At the DFT-r2SCAN level, an O atom (neighbours Ga at 1.83 Å (which has 4 O), Ga at 1.87 Å (3 O), Ga at 1.95 Å (5 O); 3.24 Å from the defect) at an O vacancy holding one H (charge 0; as H on metal; the missing O was bonded to 3 Ga; nearest metals Ga at 1.9 Å, Ga at 1.9 Å, Ga at 2.5 Å, Ga at 3.3 Å and Ga at 3.5 Å) in amorphous In-Ga oxide (In:Ga = 1:5) (remark: a learned potential made the glass; this form is never the stable one in HSE06) shows a spin-up minus spin-down s-electron count in the atomic PAW sphere of 0.006 electrons and an on-site p spin magnetisation within the PAW radius of 0.042 electrons.
According to HSE06+D3(BJ), interstitial H near the interface of amorphous Al2O3 on monolayer MoS2 (0.4 Å into the monolayer MoS2 from interface 2, bonded to 1 S at charge +1, bonded to 1 S at charge -1, Fermi level at the VBM of monolayer MoS2, against H2 molecules) (remark: one site in one model; not checked against measurements) has an E^f (q = +1) of -0.21 eV, an E^f (q = 0) of 1.40 eV and an E^f (q = -1) of 3.20 eV.
According to DD-PBE0 on HSE06 geometries, a defect pair of substitutional Zr on the Hf site and substitutional Ti on the Hf site in m-HfO2 (charge -1, spin 1/2, about C1 symmetry, nucleus: Zr with 7 O at 2.03 to 2.29 Å, part of the defect, 3.85 Å from the atom with the most spin) has a N↑ − N↓ in the atom's Voronoi cell of 0.004 electrons.
At the r2SCAN+rVV10//rev-vdW-DF2 level, the reaction NH2N* → NHN* + H* on Ir(100) (remark: the same calculation in rev-vdW-DF2 missed its lab check) shows a barrier height from the adsorbed reactant to the transition state of 0.87 eV.